Crystal & Symmetry & Theory & Compression modulus [GPa] \\
\hline
ZrAg$_2$Cd & Fm-3m & r2SCAN & 113 \\
NaTlO$_2$ & R-3m & r²SCAN+rVV10 & 92 \\